{"compound": "Ge at the (20-21)[1-210] symmetric tilt grain boundary in hcp Ru", "system": "substituting for Ru 1.2 Å from the boundary plane, one solute atom per 0.72 nm²", "method": "r²SCAN", "remark": "this method missed its lab check", "E_seg vs. substitutional solute in bulk Ru (E_seg < 0: segregation favored) [eV]": -0.63}